amorphous InGaZnO₄, 24 Ga atoms, non-defective cell, melt-quench realization 3 by r²SCAN (remark: not checked against measurements; a learned potential made the glass) => standard deviation over atoms of the initial-state Ga 1s shift 0.23 eV, lowest initial-state Ga 1s binding-energy shift (relative to their mean) -0.41 eV, highest initial-state Ga 1s binding-energy shift (relative to their mean) 0.47 eV
amorphous indium gallium zinc oxide with an atomic ratio of In:Ga:Zn = 4:1:1, 12 Ga atoms, non-defective cell, melt-quench realization 4 by r²SCAN (remark: not checked against measurements; a learned potential made the glass) => standard deviation over atoms of the initial-state Ga 1s shift 0.14 eV, lowest initial-state Ga 1s binding-energy shift (relative to their mean) -0.30 eV, highest initial-state Ga 1s binding-energy shift (relative to their mean) 0.22 eV
amorphous indium gallium zinc oxide with an atomic ratio of In:Ga:Zn = 2:1:1, 18 Ga atoms, non-defective cell, melt-quench realization 2 by r²SCAN (remark: not checked against measurements; a learned potential made the glass) => standard deviation over atoms of the initial-state Ga 1s shift 0.23 eV, lowest initial-state Ga 1s binding-energy shift (relative to their mean) -0.39 eV, highest initial-state Ga 1s binding-energy shift (relative to their mean) 0.35 eV
amorphous indium gallium zinc oxide with an atomic ratio of In:Ga:Zn = 2:2:1, 28 Ga atoms, non-defective cell, melt-quench realization 3 by r²SCAN (remark: not checked against measurements; a learned potential made the glass) => standard deviation over atoms of the initial-state Ga 1s shift 0.18 eV, lowest initial-state Ga 1s binding-energy shift (relative to their mean) -0.24 eV, highest initial-state Ga 1s binding-energy shift (relative to their mean) 0.49 eV
a-InGaO (In:Ga = 1:1), 36 Ga atoms, non-defective cell, melt-quench realization 2 by r²SCAN (remark: not checked against measurements; a learned potential made the glass) => standard deviation over atoms of the initial-state Ga 1s shift 0.27 eV, lowest initial-state Ga 1s binding-energy shift (relative to their mean) -0.68 eV, highest initial-state Ga 1s binding-energy shift (relative to their mean) 0.48 eV
amorphous indium gallium zinc oxide with an atomic ratio of In:Ga:Zn = 2:1:3, 12 Ga atoms, non-defective cell, melt-quench realization 1 by r²SCAN (remark: not checked against measurements; a learned potential made the glass) => standard deviation over atoms of the initial-state Ga 1s shift 0.14 eV, lowest initial-state Ga 1s binding-energy shift (relative to their mean) -0.18 eV, highest initial-state Ga 1s binding-energy shift (relative to their mean) 0.26 eV
amorphous In-Ga-Zn oxide (In:Ga:Zn = 1:3:2), 36 Ga atoms, defect-free, quenched sample 4 by r²SCAN (remark: not checked against measurements; a learned potential made the glass) => standard deviation over atoms of the initial-state Ga 1s shift 0.24 eV, lowest initial-state Ga 1s binding-energy shift (relative to their mean) -0.57 eV, highest initial-state Ga 1s binding-energy shift (relative to their mean) 0.70 eV
amorphous indium gallium zinc oxide with an atomic ratio of In:Ga:Zn = 1:1:4, 12 Ga atoms, non-defective cell, melt-quench realization 4 by r²SCAN (remark: not checked against measurements; a learned potential made the glass) => standard deviation over atoms of the initial-state Ga 1s shift 0.38 eV, lowest initial-state Ga 1s binding-energy shift (relative to their mean) -0.56 eV, highest initial-state Ga 1s binding-energy shift (relative to their mean) 0.77 eV